When CaYGe2 (Amm2) is calculated with PBEsol, the lowest optical phonon at the zone centre (negative if imaginary) is 92.92 cm⁻¹, the electron-phonon coupling constant λ is 0.386 and the electrons' mean free path at 300 K is 5.341 nm.

We ran optB88-vdW on Sr4N2HI (R-3m) (cell parameters taken from Ba4N2HI) (remark: without LO-TO splitting) and found that its highest zone-center phonon is 513 cm⁻¹.

We ran LDA on BiAlO2S (P4mm) (remark: without LO-TO splitting) and found that its highest zone-center phonon is 583 cm⁻¹.

We ran HSE06 on Ba2CaNbO6 (C2/m) and found that its density of states within about 0.2 eV of the Fermi level is 0.718 states/eV per atom.

When GeBiTe3 (R-3) (+1.5% strain applied along the [1-100] axis) is calculated with r²SCAN+D3(BJ), the energy relative to the unstrained cell is 1.057 meV/atom and the uniaxial stress, positive in tension is 0.653 GPa.

We ran LDA on Ca2BiSbO6 (C2/m) and found that its lowest optical phonon at the zone centre (negative if imaginary) is -41.16 cm⁻¹.

When Sr3Al2As3P (C2) (+2.4% strain applied along the [100] axis) is calculated with PBEsol, the energy relative to the unstrained cell is 3.553 meV/atom and the uniaxial stress, positive in tension is 1.811 GPa.

We ran SevenNet-0 (machine-learned potential) on Ti3Zn2Al (P4/mmm) (remark: without LO-TO splitting) and found that its highest zone-center phonon is 310 cm⁻¹.

We ran PET-OMat-S (machine-learned potential) on LiSbSe2 (R-3m) and found that its formation energy is -0.63 eV per atom.

When In2Ga2Al3As7 (R3m) is calculated with PET-OMat-S (machine-learned potential), the shear modulus (Hill average) is 33.14 GPa, the Young's modulus (Hill average) is 83.62 GPa, the elastic constant C11 is 107.8 GPa, the elastic constant C12 is 36.85 GPa, the elastic constant C13 is 29.31 GPa and the elastic constant C33 is 120.0 GPa.

When Nb3Ru (P4/mmm) is calculated with SCAN+rVV10, the formation energy is -0.28 eV per atom.

We ran HSE06 on GaN (P42/mnm) (remark: doubtful: it includes the strain energy of another functional's geometry) and found that its energy relative to the wurtzite structure is 52.01 meV/atom.

We ran evGW0@r²SCAN on Rb2NaScCl6 (Fm-3m) (on the lattice of Rb2NaAlCl6) and found that its computed smallest direct gap is 8.114 eV and its median energy of the optical transitions is 14.61 eV.

When Mg2Cd3S5 (R3m) (-0.75% biaxial strain in the (0001) plane) is calculated with r2SCAN (remark: without LO-TO splitting), the highest zone-center phonon is 397 cm⁻¹.

We ran r2SCAN on TiAu2Cu (P4/mmm) and found that its magnetic moment is 0.21 μB per atom.

When La2AlGaO6 (R-3) is calculated with HSE06 (remark: without LO-TO splitting), the highest zone-center phonon is 751 cm⁻¹.